Simulation summary

gas-phase dissociative electron attachment e⁻ + APTES → CH3CH2OSi(CH2CH2CH2)(OCH2CH3)2⁻ (rearranged) + NH2, parent molecule: (3-aminopropyl)triethoxysilane by PBE0-D3(BJ)//ωB97X-D3(BJ) (remark: not checked against measurements) -> thermochemical threshold at 0 K 2.35 eV
gas-phase ion-pair formation e⁻ + HfEtCl3 → HfCl3⁻ + C2H5⁺ + e⁻ by PBE0-D3(BJ)//ωB97X-D3(BJ) (remark: not checked against measurements) -> thermochemical threshold at 0 K 10.06 eV
the gas-phase dissociative ionization e⁻ + InMe(CF3) → In(CF3) + CH3⁺ + 2 e⁻ by r2SCAN-D4//ωB97X-D3(BJ) (remark: not checked against measurements) -> thermochemical threshold at 0 K 11.11 eV
the gas-phase dissociative ionization e⁻ + SiF3(OH) → SiF3⁺ + OH + 2 e⁻ by CCSD(T)//ωB97X-D3(BJ) (remark: not checked against measurements) -> thermochemical threshold at 0 K 15.08 eV